DFT results

Crystal & Space group & Method & Remark & Formation energy [eV per atom] \\
\hline
In₄SSeTe₄ & Pm & BEEF-vdW & - & -0.31 \\
InAl₃P₂Sb₂ & Cm & hybrid DFT (HSE06) & - & -0.36 \\
MgCd₂Zn₂Se₅ & Imm2 & WC & - & -0.71 \\
CsRbK2BeAs2 & R3m & SCAN & - & -0.52 \\
CsIn₄Cl₅ & I4/m & PET-OMAD-S (machine-learned potential) & - & -0.99 \\
ZrTi₃N₂S₂ & P3m1 & DFT-LDA & - & -2.02 \\
γ′-Fe₃PdN & - & rVV10 & - & -0.10 \\
TaVAsP & Imm2 & RPA@r2SCAN & - & -0.76 \\
AgBiF₄ & I4₁/amd & SevenNet-l3i5 (machine-learned potential) & - & -2.00 \\
MoNi₂ & Fd3̄m & hybrid DFT (HSE06) & doubtful: it includes the strain energy of another functional's geometry & 0.21 \\
Cd8S3SeTe4 & P3m1 & DFT (PBEsol) & - & -0.46 \\
Sn8PbGe & P4/m & WC & - & 0.04 \\
Nb₃As & Pm3̄n & revTPSS & - & -0.45 \\
Y₂CuAl & Fm3̄m & LAK & doubtful: it includes the strain energy of another functional's geometry & -0.34 \\
La₂Ni₃Si & P6̄m2 & DFT (PBEsol) & - & -0.49 \\
ScAgCuIn & F4̄3m & PET-OMat-S (machine-learned potential) & - & -0.29 \\
Mg₄Al₃GaAs₄O₄ & P1 & MACE-MPA-0 (machine-learned potential) & - & -1.45 \\
In3GaSb4 & I-42m & hybrid DFT (HSE06) & doubtful: it includes the strain energy of another functional's geometry & -0.23 \\
Nb₂PtPd & I4/mmm & hybrid DFT (HSE06) & - & -0.57 \\
KLiMgO₂ & C2/m & vdW-DF-cx & doubtful: it includes the strain energy of another functional's geometry & -2.10 \\
C2H3AuClN & P21/m & PET-OMAD-S (machine-learned potential) & doubtful: it includes the strain energy of another functional's geometry & -0.05 \\
TiNb₂V₂N₅ & P3m1 & hybrid DFT (HSE06) & doubtful: it includes the strain energy of another functional's geometry & -1.27 \\
Ag₂HgGeTe₄ & I4̄ & hybrid DFT (HSE06) & - & -0.20 \\
Mg₃SnTe₄ & R3̄m & DFT (PBEsol) & - & -0.68 \\
Cd2Zn3S4Se & I-4m2 & DFT (PBEsol) & - & -0.71 \\
NbIrCo2 & P4/mmm & DFT-LDA & - & -0.36 \\
K2TlTaSe4 & I-42m & TPSS & - & -0.96 \\
Fr2CsRbPt2H4 & Amm2 & DFT (r2SCAN) & - & -0.35 \\
PdNiSn₄ & P4/mmm & DFT-LDA & - & -0.34 \\
MnCoNiIn & F4̄3m & RPA@PBEsol & doubtful: it includes the strain energy of another functional's geometry & -0.10 \\
Al₃PAs₂ & P3m1 & DFT (PBEsol) & - & -0.47 \\
Ti2B & R-3m & RPA@r2SCAN & doubtful: it includes the strain energy of another functional's geometry & -0.27 \\